Calculated properties

bare monoclinic HfO2(001), surface Hf atom (bonded to 5 O, and to F of the adsorbate; 0.9 Å below the adsorbate-free surface's top heavy atom; Hf-O 2.01 to 2.19 Å, Hf-adsorbate F 2.12 Å) beside reacted hexafluorobutadiene (split into C4F4 (on Hf and O) and 2 × F (on Hf)), coverage 0.95 per nm² | HSE06 ΔSCF on r2SCAN+rVV10 geometries (remark: its lab check passed, but had no case like this; the surface is metastable, as it has a lower form; its calibration, in a metal, may not carry over; other products may be lower; less sure for a transition metal in a compound) | Hf 4f7/2 BE (vs. E_vac of the adsorbate-free surface, one-point calibration to experiment) 21.78 eV